Calculated properties

| Formula | Case | Theory | Remark | Result |
|---|---|---|---|---|
| gaseous SiBr3I | - | PBE0-D3(BJ) | - | electric dipole moment 0.28 D; energy of the highest occupied molecular orbital (HOMO) -8.11 eV; computed HOMO-LUMO gap 6.07 eV; ZPVE 13.0 kJ/mol; standard molar entropy at 298 K 393 J/(mol K) |
| gaseous BBr2CH2CH3 | - | ωB97X-D3(BJ) | - | dipole moment 1.62 D |
| gaseous IrH(CH3O)Cp(CO) | - | ωB97X-D3(BJ) | - | dipole moment 3.76 D |
| single gas-phase pair of neutral Pd and Pb atoms | most stable electronic state found, plus sign indicates excess positive charge on the Pb side | scalar-relativistic r2SCAN | - | dipole moment μ at an interatomic distance of 0.4 Å 0.11 D; dipole moment μ at an interatomic distance of 0.45 Å -4.18 D; dipole moment μ at an interatomic distance of 0.5 Å -0.80 D; dipole moment μ at an interatomic distance of 0.6 Å 2.49 D; dipole moment μ at an interatomic distance of 0.7 Å 2.19 D; dipole moment μ at an interatomic distance of 0.8 Å 1.76 D |
| gaseous Re(SiH3)F5 | - | ωB97X-D3(BJ) | - | dipole moment 2.25 D |
| gaseous Gd(C11H20NO2)3 (C11H20NO2 has SMILES COCCN=C(C)C=C([O-])C(C)(C)C) | from the crystal with space group P21/c, 4 formula units per primitive cell | rev-vdW-DF2 | - | dipole moment 0.62 D; mean bond length ⟨d(Gd–O)⟩ 2.410 Å; mean bond length ⟨d(Gd–N)⟩ 2.516 Å |
| gaseous MgCp(SMe) | name: (cyclopentadienyl)(methanethiolato)magnesium | ωB97M-V without VV10//ωB97X-D3(BJ) | - | dipole moment 2.37 D |
| single gas-phase pair of neutral He and Hf atoms | most stable electronic state found, plus sign indicates excess positive charge on the Hf side | scalar-relativistic r2SCAN | - | dipole moment μ at an interatomic distance of 0.8 Å 1.43 D; dipole moment μ at an interatomic distance of 0.9 Å 1.31 D; dipole moment μ at an interatomic distance of 1 Å 1.04 D; dipole moment μ at an interatomic distance of 1.1 Å 0.70 D; dipole moment μ at an interatomic distance of 1.2 Å 0.33 D; dipole moment μ at an interatomic distance of 1.3 Å -0.03 D |
| gaseous styrene | - | ωB97M-V without VV10//ωB97X-D3(BJ) | - | dipole moment 0.15 D; static isotropic electronic polarizability α_iso 14.8 Å3 |
| gaseous MoO(CH3O)(OH)Cl2 | - | ωB97X-D3(BJ) | - | dipole moment 2.84 D |
| gaseous MoI4 | name: molybdenum tetraiodide | ωB97M-V without VV10//ωB97X-D3(BJ) | - | dipole moment 0.00 D |
| gaseous InHMe2 | - | PBE0-D3(BJ) | - | dipole moment 0.58 D; HOMO eigenvalue -7.20 eV; computed HOMO–LUMO gap 5.99 eV; E_ZPE 199.5 kJ/mol; standard molar entropy at 298 K 337 J/(mol K); harmonic vibrational frequency of the most intense IR band 1764 1/cm |
| gaseous FeCl(CO)3 | name: tricarbonylchloroiron | ωB97M-V without VV10//ωB97X-D3(BJ) | a ground state's spin is unsure | dipole moment 3.21 D |
| gaseous TiCpCl3 | name: trichloro(cyclopentadienyl)titanium | ωB97M-V without VV10//ωB97X-D3(BJ) | - | dipole moment 4.60 D |
| gaseous IrCl3(NH2) | name: amidotrichloroiridium | ωB97M-V without VV10//ωB97X-D3(BJ) | - | dipole moment 3.46 D |
| gaseous RuH(cymene)Cl | cymene: p-cymene | ωB97X-D3(BJ) | - | dipole moment 6.47 D |
| single gas-phase pair of neutral Se and Tl atoms | most stable electronic state found, plus sign indicates excess positive charge on the Tl side | scalar-relativistic r2SCAN | - | dipole moment μ at an interatomic distance of 0.8 Å -1.49 D; dipole moment μ at an interatomic distance of 0.9 Å -1.07 D; dipole moment μ at an interatomic distance of 1 Å -0.91 D; dipole moment μ at an interatomic distance of 1.1 Å -0.68 D; dipole moment μ at an interatomic distance of 1.2 Å -0.42 D; dipole moment μ at an interatomic distance of 1.3 Å -0.17 D |
| gaseous VH4 | - | PBE0-D3(BJ) | - | dipole moment 0.00 D; HOMO eigenvalue -8.00 eV; computed HOMO–LUMO gap 4.41 eV; E_ZPE 57.8 kJ/mol; standard molar entropy at 298 K 241 J/(mol K); harmonic vibrational frequency of the most intense IR band 1807 1/cm |
| gaseous Al(NMe2) | name: (dimethylamido)aluminium | ωB97M-V without VV10//ωB97X-D3(BJ) | - | dipole moment 0.97 D |
| gaseous SiMe2(NHMe) | name: dimethyl(methylamido)silicon | ωB97M-V without VV10//ωB97X-D3(BJ) | - | dipole moment 0.94 D |
| single gas-phase pair of neutral Nb and Sb atoms | most stable electronic state found, plus sign indicates excess positive charge on the Sb side | scalar-relativistic r2SCAN | - | dipole moment μ at an interatomic distance of 1.4 Å -0.73 D; dipole moment μ at an interatomic distance of 1.5 Å 0.11 D; dipole moment μ at an interatomic distance of 1.6 Å -0.61 D; dipole moment μ at an interatomic distance of 1.8 Å -1.57 D; dipole moment μ at an interatomic distance of 2 Å -3.07 D; dipole moment μ at an interatomic distance of 2.2 Å -3.64 D |
| an isolated pair of neutral Fe and Cd atoms | lowest electronic state found, positive if the Cd end is positive | scalar-relativistic r2SCAN | - | dipole moment μ at an interatomic distance of 1.3 Å -1.03 D; dipole moment μ at an interatomic distance of 1.4 Å -2.07 D; dipole moment μ at an interatomic distance of 1.5 Å 0.18 D; dipole moment μ at an interatomic distance of 1.6 Å 0.15 D; dipole moment μ at an interatomic distance of 1.8 Å -0.38 D; dipole moment μ at an interatomic distance of 2 Å -0.34 D |
| single gas-phase pair of neutral K and Au atoms | most stable electronic state found, plus sign indicates excess positive charge on the Au side | scalar-relativistic r2SCAN | - | dipole moment μ at an interatomic distance of 0.7 Å -1.81 D; dipole moment μ at an interatomic distance of 0.8 Å -0.56 D; dipole moment μ at an interatomic distance of 0.9 Å -1.06 D; dipole moment μ at an interatomic distance of 1 Å -2.02 D; dipole moment μ at an interatomic distance of 1.1 Å -3.04 D; dipole moment μ at an interatomic distance of 1.2 Å -3.98 D |
| gaseous V(NH2)4 | name: tetraamidovanadium | ωB97M-V without VV10//ωB97X-D3(BJ) | - | dipole moment 0.01 D |
| gaseous RhCl(CO)2 | - | PBE0-D3(BJ) | - | dipole moment 2.63 D; HOMO eigenvalue -7.83 eV; computed HOMO–LUMO gap 4.46 eV; E_ZPE 47.6 kJ/mol; standard molar entropy at 298 K 357 J/(mol K); harmonic vibrational frequency of the most intense IR band 2124 1/cm |
| single gas-phase pair of neutral Y and Zr atoms | most stable electronic state found, plus sign indicates excess positive charge on the Zr side | scalar-relativistic r2SCAN | - | dipole moment μ at an interatomic distance of 0.3 Å -0.41 D; dipole moment μ at an interatomic distance of 0.35 Å -0.53 D; dipole moment μ at an interatomic distance of 0.4 Å 0.76 D; dipole moment μ at an interatomic distance of 0.45 Å 0.00 D; dipole moment μ at an interatomic distance of 0.5 Å -0.12 D; dipole moment μ at an interatomic distance of 0.6 Å -0.32 D |
| gaseous Sn(SH)4 | - | PBE0-D3(BJ) | - | dipole moment 0.01 D; HOMO eigenvalue -7.66 eV; computed HOMO–LUMO gap 5.58 eV; E_ZPE 96.8 kJ/mol; standard molar entropy at 298 K 432 J/(mol K); harmonic vibrational frequency of the most intense IR band 366 1/cm |
| gaseous InMe2(OAc) | - | PBE0-D3(BJ) | - | dipole moment 0.51 D; HOMO eigenvalue -7.59 eV; computed HOMO–LUMO gap 7.10 eV; E_ZPE 321.0 kJ/mol; standard molar entropy at 298 K 452 J/(mol K); harmonic vibrational frequency of the most intense IR band 1514 1/cm |
| gaseous As(O)H2 | name: dihydridooxoarsenic | ωB97M-V without VV10//ωB97X-D3(BJ) | - | dipole moment 3.05 D |
| gaseous Hf(Si(OSiH3)3)I3 | - | ωB97X-D3(BJ) | - | dipole moment 3.09 D |
| gaseous Sb(iPr)3 | - | PBE0-D3(BJ) | - | dipole moment 1.07 D; HOMO eigenvalue -6.08 eV; computed HOMO–LUMO gap 5.87 eV; E_ZPE 735.8 kJ/mol; standard molar entropy at 298 K 514 J/(mol K); harmonic vibrational frequency of the most intense IR band 3022 1/cm |
| gaseous Nb(N(CH3)2)I4 | - | ωB97X-D3(BJ) | - | dipole moment 4.67 D |